Simulation summary

reaction Ir(MeCp)(chd)* → Ir(cyclo[C(CH2)CHCHCHCH])(chd)* + H* on Ir(211) precovered with 7.7 O per nm², 1.82 nm² cell, chd: 1,3-cyclohexadiene | RPBE//rev-vdW-DF2 | saddle-point energy with respect to the gaseous reactant 2.67 eV